MACE-MPA-0+D3(BJ) (machine-learned potential) run on BiSbNb2Cl16 (C2) finished: bulk modulus B = 9 GPa
DFT-r2SCAN run on K5Ca2P3 (I4/mmm) finished: bulk modulus B = 25 GPa
PBE+D3(BJ) run on ordered Al0.5Ga0.5Sb (P-4m2) finished: bulk modulus B = 53 GPa
DFT-PBEsol run on diindium pentatelluride (I4/m) finished: bulk modulus B = 20 GPa
PET-OMat-S (machine-learned potential) run on YCo2Au2As2 (Pm) finished: bulk modulus B = 99 GPa
SevenNet-0 (machine-learned potential) run on Sc2AlGaO6 (R3) finished: bulk modulus B = 178 GPa
DFT-PBE run on MgZnSi2O6 (R3) finished: bulk modulus B = 197 GPa
DFT-PBE run on Li2TaNbO6 (R3) finished: bulk modulus B = 113 GPa